Computed values

Within PET-OMAD-S (machine-learned potential), ordered NbAs$_{0.625}$P$_{0.375}$ (space group P1, #1) is found to have a cell volume per atom of 16.6 A^3/atom. When Mn2TiO4 (phase not stated) is measured, the formation enthalpy is -1750 kJ/mol, or -2.5904 eV/atom (298 K). Within PBEsol, spinel manganese orthotitanate (space group Fd$\bar{3}$m, #227) (remark: not the ground state) is found to have an enthalpy of formation of -2.09 eV atom⁻¹. O substituting for N (next to 4 Hf, 1 Ti and 1 Zr) in Hf2ZrTiN4 (space group Cmmm) (12.5% O) was studied in PBE, where its density of states N(E) averaged over approximately E$_{F}$ ± 0.4 eV equals 0.366 states/eV per atom. Hf$_{5}$CN$_{4}$(110) surface (space group I4/m, #87) (20.4 Å slab) was studied in PBE, where its mean nearest-neighbor separation equals 2.220 Å, its slab thickness between the outermost nuclei equals 19.33 Å and its shortest interatomic distance d$_{min}$ equals 2.068 Å.